DFT results

Q: What does HSE06 hybrid DFT give for Be6CdHgTe8 (space group F-43m, cubic)?
A: The calculated smallest direct gap is 1.898 eV and the median energy of the optical transitions is 5.741 eV.

Q: What does TM give for CaC4O4 (space group I41/amd) (+0.8% uniaxial strain along [100])?
A: The calculated smallest direct gap is 4.127 eV.

Q: What does HSE06 hybrid DFT give for Sr3WO6 (space group C2/m) (-1% biaxial strain in the (010) plane)?
A: The calculated smallest direct gap is 4.638 eV, the hole mass (harmonic mean over directions) is 2.605 m_e, the energy relative to the unstrained cell is 2.286 meV/atom and the mean in-plane stress, positive in tension is -2.300 GPa.

Q: What does DSH give for SbN9 (space group R-3, rhombohedral)?
A: The calculated smallest direct gap is 5.052 eV.

Q: What does r2SCAN meta-GGA give for K2MgGeS4 (space group I-42m, tetragonal)?
A: The calculated smallest direct gap is 3.325 eV.

Task: estimate the DFT (PBEsol) result for Cs2LiLuI6 (space group Fm-3m, cubic).
Answer: calculated smallest direct gap 3.129 eV

Q: What does GW (G0W0@r²SCAN) give for GaAl4AsSb4 (space group Imm2, orthorhombic)?
A: The calculated smallest direct gap is 1.559 eV.

Q: What does PBEsol+D3 give for wurtzite-kesterite Ag2ZnSiS4?
A: The calculated smallest direct gap is 1.972 eV.
In the lab, it shows an optical gap of 3.28 eV.

Q: What does r²SCANh give for 2H delafossite YCuO2 (under biaxial strain of -3% in the (0001) plane)?
A: The calculated smallest direct gap is 3.852 eV and the median energy of the optical transitions is 8.185 eV.

Task: estimate the HSE06 hybrid DFT result for BaSrPb4O6 (space group Amm2, orthorhombic).
Answer: calculated smallest direct gap 2.266 eV and hole mass (harmonic mean over directions) 0.483 m_e

Task: estimate the DFT-LDA result for β-SrGeP2O8 (under biaxial strain of -1.2% in the (001) plane).
Answer: calculated smallest direct gap 4.611 eV

Q: What does HSE06+D3(BJ) give for C4H9NO2Se (space group P-1) (at 1.5 GPa)?
A: The calculated smallest direct gap is 5.255 eV.

Task: estimate the HSE12s result for C6H2Cl2O4 (space group P2_1/c, monoclinic).
Answer: calculated smallest direct gap 1.853 eV

Task: estimate the DD-r²SCANH result for CsK3S2 (space group P-4m2, tetragonal) (keeping the CsRb3S2 lattice).
Answer: calculated smallest direct gap 4.124 eV

Task: estimate the GW (G0W0@r²SCAN) result for C2Cl16Si6 (space group P-1, triclinic) (under 3 GPa pressure).
Answer: calculated smallest direct gap 7.144 eV

Task: estimate the r²SCAN+D3(BJ) result for HfNAt (space group Pmmn, orthorhombic).
Answer: calculated smallest direct gap 1.455 eV